Benchmark for CdPtF6 (R-3)

Density. Calculations give 6.59 g/cm³ with r²SCAN+rVV10, 6.352 g/cm³ with GGA-PBEsol, 5.81 g/cm³ with GGA-PBE and 6.34 g/cm³ with r²SCAN. Experiment gives 6.28 g/cm³ (LiSbF6 type, powder).